a shorted capacitor of polar (Pca21) Hf0.5Zr0.5O2 (001) between W(110) electrodes, 8 cation planes thick, ordered alloy, bcc W strained to fit the film, abrupt single-domain model, polarization counted from cubic fluorite, with Y in place of all the outermost cations and 1/2 O removed for each outermost cation at its top interface
functional: r2SCAN+rVV10
remark: not checked against measurements
polarisation-induced change in mean electron barrier Δφn (both interfaces, up state minus down state): -1.07 eV
energy per unit area for upward polarization relative to downward: -0.34 J/m^2
top-electrode bias that makes the up and down polarization states degenerate, to first order: 0.35 V

a shorted capacitor of tetragonal (P4mm) PbTiO3 (001) between Pd(001) electrodes, 16 cation planes thick, ending in TiO2 below and PbO above, fcc Pd strained to fit the film, abrupt single-domain model
functional: PBEsol on r2SCAN+rVV10 geometries
remark: not checked against measurements; carriers spilled into the film in r2SCAN+rVV10, so barriers and fields reflect a pinned band edge, not the interface
polarisation-induced change in mean electron barrier Δφn (both interfaces, up state minus down state): 0.18 eV

wurtzite Al0.67Sc0.33N(0001) thin-film capacitor with its top and bottom Mo(110) electrodes shorted together, 8 cation planes thick, ordered alloy with zigzag chains of the rarer cation, bcc Mo strained to fit the film, abrupt single-domain model, with 1 N added for each outermost cation at its top interface
functional: RPBE on r2SCAN+rVV10 geometries
remark: not checked against measurements; an electrode reconstructed
polarisation-induced change in mean electron barrier Δφn (both interfaces, up state minus down state): -0.12 eV
energy per unit area for upward polarization relative to downward: -1.78 J/m^2

ferroelectric Pca2_1 Hf0.5Zr0.5O2(111) film sandwiched between Ru(0001) electrodes under short-circuit conditions, 6 cation planes thick, ordered alloy, hcp Ru strained to fit the film, abrupt single-domain model, polarization counted from cubic fluorite, with 1/2 O removed and 1/2 N added for each outermost cation at its top interface
functional: LDA on r2SCAN+rVV10 geometries
remark: not checked against measurements
polarisation-induced change in mean electron barrier Δφn (both interfaces, up state minus down state): -0.14 eV
energy per unit area for upward polarization relative to downward: -0.27 J/m^2

P4mm PbTiO3(001) slab between two SrO-terminated SrRuO3(001) electrodes held at the same potential, 17 cation planes thick, ending in TiO2, cubic perovskite SrRuO3 strained to fit the film, abrupt single-domain model, with Zr in place of all the outermost cations at its top interface
functional: r2SCAN+rVV10
remark: not checked against measurements; sensitive to spin; a band edge is near the Fermi level in r2SCAN+rVV10, so carriers may spill into the film; carriers spilled into the film in r2SCAN+rVV10, so barriers and fields reflect a pinned band edge, not the interface
polarisation-induced change in mean electron barrier Δφn (both interfaces, up state minus down state): 0.71 eV

MFM capacitor at 0 V (ferroelectric: tetragonal P4mm BaTiO3 (001), both electrodes: Ir (001)), 16 cation planes thick, ending in TiO2 below and BaO above, fcc Ir strained to fit the film, abrupt single-domain model
functional: TASK on r2SCAN+rVV10 geometries
remark: not checked against measurements; carriers spilled into the film in r2SCAN+rVV10, so barriers and fields reflect a pinned band edge, not the interface
polarisation-induced change in mean electron barrier Δφn (both interfaces, up state minus down state): 1.01 eV

a shorted capacitor of polar (Pca21) Hf0.5Zr0.5O2 (001) between Mo(110) electrodes, 8 cation planes thick, ordered alloy, bcc Mo strained to fit the film, abrupt single-domain model, polarization counted from cubic fluorite, with 1/2 O removed and 1/2 N added for each outermost cation at its top interface
functional: PBEsol on r2SCAN+rVV10 geometries
remark: not checked against measurements
polarisation-induced change in mean electron barrier Δφn (both interfaces, up state minus down state): 0.02 eV
energy per unit area for upward polarization relative to downward: -0.14 J/m^2

shorted TiN/BaTiO3/TiN ferroelectric capacitor (tetragonal P4mm film, all layers (001)-oriented), 16 cation planes thick, ending in TiO2 below and BaO above, rock-salt TiN strained to fit the film, abrupt single-domain model
functional: PBEsol on r2SCAN+rVV10 geometries
remark: not checked against measurements; the electrode is strained by up to 6.1%; carriers spilled into the film in r2SCAN+rVV10, so barriers and fields reflect a pinned band edge, not the interface; rough, as the potential in the film isn't linear
polarisation-induced change in mean electron barrier Δφn (both interfaces, up state minus down state): 0.17 eV

zero-bias junction of FE Hf0.5Zr0.5O2(001) (Pca2_1) with Ti-terminated TiN(111) on both sides, 8 cation planes thick, ordered alloy, rock-salt TiN strained to fit the film, abrupt single-domain model, polarization counted from cubic fluorite, with 1/2 O added for each outermost cation at its top interface
functional: RPBE on r2SCAN+rVV10 geometries
remark: not checked against measurements
polarisation-induced change in mean electron barrier Δφn (both interfaces, up state minus down state): 0.06 eV
energy per unit area for upward polarization relative to downward: 0.09 J/m^2

TiN/Al0.67Sc0.33N/TiN stack in short circuit ((0001)-oriented wurtzite film, Ti-terminated (111) electrodes), 8 cation planes thick, ordered alloy with zigzag chains of the rarer cation, rock-salt TiN strained to fit the film, single domain, with 1/3 N added for each outermost cation at its top interface
functional: PBEsol on r2SCAN+rVV10 geometries
remark: not checked against measurements; the electrode is strained by up to 5.6%; an interface reacted; carriers spilled into the film in r2SCAN+rVV10, so barriers and fields reflect a pinned band edge, not the interface
polarisation-induced change in mean electron barrier Δφn (both interfaces, up state minus down state): 0.34 eV

shorted capacitor of polar (Pca21) Hf0.5Zr0.5O2 (001) on Ti-ended TiN(111) and under W(110), 8 cation planes thick, ordered alloy, rock-salt TiN and bcc W strained to fit the film, abrupt single-domain model, polarization counted from cubic fluorite
functional: TASK on r2SCAN+rVV10 geometries
remark: not checked against measurements
polarisation-induced change in mean electron barrier Δφn (both interfaces, up state minus down state): 0.69 eV